Pt (Fm-3m), substitutional Mn on the Pt site at the maximum of the generalized stacking fault energy (GSFE) curve for 1/6[11-2] slip on the (111) plane by DFT-r2SCAN (remark: not checked against measurements) -> E<sub>seg</sub> at the site nearest the fault plane, negative for binding 0.030 eV, minimum segregation energy among sites near the fault, negative if attractive -0.052 eV, Δγ per 1% of sites (dilute random solution estimate) -3.5 mJ/m²
SiO<sub>2</sub>/Si(001), added C atom (bonded to 3 H at 1.08 to 1.09 Å and 1 O at 1.42 Å; 4.8 Å into the amorphous SiO2 from the interface) at an O dangling bond (backed by one Si) with added CH3 (charge 0; 4.8 Å into the amorphous SiO2 from the interface) in a stack by PBEsol ΔSCF on HSE06 geometries (remark: atoms' shifts narrowly missed their lab check; one small model of the interface) -> C 1s BE (vs. Si VBM, calibrated to one measured peak) 286.16 eV
clean NiAl(110), Ta atom (in a molecule with no bond to the surface; bonded to 5 N) of intact adsorbed Ta(NMe2)5, coverage 1.08 × 10¹⁴ cm⁻² by RPBE ΔSCF on r2SCAN+rVV10 geometries (remark: its lab check passed, but had no case like this; its calibration, in a metal, may not carry over; a charge-transfer final state, so the main line may lie higher; less sure for a transition metal in a compound) -> E<sub>B</sub>(Ta 4f7/2) (E<sub>F</sub> = 0, calibrated to one experimental line) 24.01 eV
S diffusion along the coincidence interface of Cu(111) with bcc Ta(110), CSL-type match of 14:10 surface cells, in-plane rotation 10.2°, Ta strain 3.1% and -2.7% by DFT-PBEsol (remark: the same calculation in r2SCAN missed its lab check; an idealized interface) -> segregation energy relative to the most stable site in bulk Cu (negative = favourable) -1.48 eV
one B atom on free-standing monolayer h-BN with a six-atom hole (one ring) by rev-vdW-DF2 on r2SCAN+rVV10 geometries (remark: barely checked against measurements) -> adsorption energy E<sub>ads</sub> at the most favourable site (referenced to the free atom, positive means bound) 6.70 eV, energy of the deepest site relative to adsorption on the pristine sheet -6.04 eV
the reaction AlH3(N(CH3)3)* → AlH3* + N(CH3)3* on Al-terminated γ-TiAl(110) precovered with 7.3 Br per nm², 1.37 nm² cell by optB88-vdW//rev-vdW-DF2 (remark: the same calculation in rev-vdW-DF2 missed its lab check on clean surfaces' barriers; the layer has a lower arrangement that the search missed; the barrier may be too high, as the path starts above the reactants' lowest state; the saddle has no imaginary mode on a rigid slab; the surface itself rearranges; counts from the reactant's rearranged layer; the top may be too high, as its layer is in a higher form than the reactant's; may include a further rebuilding of the surface; any barrier to entering the layer is left out) -> transition-state energy relative to the gas-phase reactant -0.84 eV
otherwise H-covered 3C-SiC(001)-2×1, reaction SiH2Cl2(g) → SiH2Cl* + Cl* (dissociative adsorption) at the two atoms of one dimer (bare Si and bare Si), 1.52 nm² cell by r2SCAN+rVV10 -> d_Si-Si (new bond, final state) 2.40 angstrom, Cl-Si bond length of the newly formed bond in the product 2.06 angstrom
amorphous In-Ga oxide (In:Ga = 2:1), O atom (bonded to 1 In and 2 Ga; 3.31 Å from the defect) at an O vacancy holding two H (charge 0; as two H on metals; the missing O was bonded to 1 In and 2 Ga; nearest metals Ga at 1.9 Å, Ga at 2.0 Å, In at 2.5 Å, In at 3.1 Å and In at 3.3 Å) by DFT-r2SCAN (remark: not checked against measurements; a learned potential made the glass; with the core hole its sign may differ) -> O 1s binding energy shift in the initial-state approximation, relative to the O mean in the pristine film 0.10 eV, initial-state oxygen 1s core-electron binding energy minus that of the same atom without the defect 0.09 eV
rutile GeO2 (P42/mnm), Cu on Ge's site, charge +1, spin 2, about C2v symmetry, nucleus: Cu with 6 O at 1.90 to 1.98 Å, part of the defect and with the most spin by DFT-HSE06 (remark: not checked against measurements; the sign means little, as η is near 1) -> C<sub>Q</sub>(⁶³Cu) -8.30 MHz, asymmetry parameter of the electric-field-gradient (EFG) tensor 0.92
β-Ga<sub>2</sub>O<sub>3</sub> (C2/m), Ca<sub>Ga</sub>-Ti<sub>Ga</sub> associate, charge 0, on the Ga site with 6 O at 1.94 to 2.07 Å, atom: O with 1 Ti at 1.81 Å, 1 Ga at 1.85 Å and 1 Ca at 2.26 Å, 1.8 Å from the defect by r2SCAN ΔSCF (remark: such values missed their lab check) -> O 1s XPS chemical shift vs. the equivalent site in the defect-free crystal 0.06 eV, O 1s core-level shift with respect to the site-averaged pristine bulk value -0.16 eV, initial-state contribution to the O 1s core-level shift relative to the same site in the perfect crystal 0.32 eV, final-state relaxation contribution to the O 1s BE shift from the perfect-lattice value at the same site -0.26 eV
dissociation of adsorbed N<sub>2</sub>H<sub>4</sub> into 2 adsorbed NH<sub>2</sub> on Mo(321) at a Cp precoverage of 2.4 nm⁻², 1.67 nm² of surface per periodic cell by rev-vdW-DF2 (remark: not checked against measurements; the layer rearranges into a lower form than its reference; the layer has a lower arrangement that the search missed) -> Δ<sub>r</sub>E for separately adsorbed species -3.19 eV
amorphous gallium-zinc oxide (2:1 Ga:Zn), Zn atom (bonded to 4 O; 3.06 Å from the defect) at interstitial H (charge +1; as a hydroxyl; nearest metals Zn at 2.4 Å, Ga at 2.4 Å, Ga at 2.5 Å, Zn at 2.6 Å and Ga at 2.7 Å) by HSE06 on r2SCAN geometries (remark: such values missed their lab check; a learned potential made the glass) -> C_Q(⁶⁷Zn) -10.0 MHz